Task: estimate the r2SCAN+U result for Li2VF6 (P42/mnm, No. 136) (metal: Li).
Answer: cathodic limit vs. Li 3.68 V, first-step Li uptake capacity 150 mAh/g, anodic limit vs. Li 4.76 V and Li capacity of the first oxidation step 150 mAh/g

Task: estimate the r2SCAN+rVV10 result for Mo3SeS3 (R-3, No. 148) (metal: Li).
Answer: cathodic limit vs. Li 1.90 V and first-step Li uptake capacity 87 mAh/g